Formula	Space group	System	Method	Remark	Result
lutetium orthotantalate	P2/c	+0.8% uniaxial strain along [010]	HSE06+BSE	doubtful	electron–hole binding energy of the lowest direct excitonic state 1.089 eV; energy of the lowest optically active exciton 5.192 eV; n_BSE(589 nm) 2.179
SnZnSr	P6_3/mmc	-	DFT-HSE06	-	lowest zone-center optical phonon frequency (negative if imaginary) 60.10 cm-1
MnFe7	Im-3m	-	PBEsol+DMFT	-	maximum long-time d-shell magnetic moment in the paramagnetic phase 2.973 μB; largest equal-time local magnetic moment of any d shell 3.309 μB
beta-gallia	-	-1.6% uniaxial strain along [100]	DFT-PBEsol	-	total energy per atom referenced to zero strain 1.301 meV/atom; uniaxial normal stress (compression negative) -2.161 GPa
Cu6SnWSe4S4	Imm2	+2.4% biaxial strain in the (010) plane	DD-RSH-CAM	-	calculated bandgap 1.8 eV
IrNaK2H6	Fm-3m	-0.8% biaxial strain in the (110) plane	OFR2	-	total energy per atom referenced to zero strain 0.567 meV/atom; mean biaxial stress (tension positive) -0.622 GPa
Cd2Si2Bi3Sb	C2	-	DFT-PBEsol	-	bulk modulus 40 GPa
TaWMo2P4	Fmm2	-	DFT-PBEsol	-	heat of formation -0.8 eV/atom
AgY2Cd	P4/mmm	on the lattice of MgY2Ag	DFT (LDA)	-	average DOS within approximately ±0.2 eV of the Fermi level 0.970 states/eV per atom; Fermi-surface average of vF 2.852 10⁵ m/s
ScSb3SeTe5	R3m	-	B3LYP	-	calculated direct band gap 0.847 eV
FeNb3	Fm-3m	on the lattice of Nb3Ru	HISS	-	lowest zone-center optical phonon frequency (negative if imaginary) 94.82 cm-1
ordered Zr0.5Ti0.5GeSi	C2	-	rSCAN	-	calculated bandgap 0.0 eV
cubic boron monoarsenide	-	+3% uniaxial strain along [001], other dimensions held	DFT-PBEsol	-	lowest zone-center optical phonon frequency (negative if imaginary) 668.7 cm-1
strontium carbonate	Ama2	-	DFT-r2SCAN	-	CBM effective mass 1.09 mₑ
CaRbCsI4	I4mm	-	DFT-PBEsol	-	atomic volume 48 A^3/atom
ordered Ga0.25Al0.75Sb	Pmm2	-	DFT-PBEsol	-	Γ-point frequency of the computational cell's topmost phonon branch 328.7 cm-1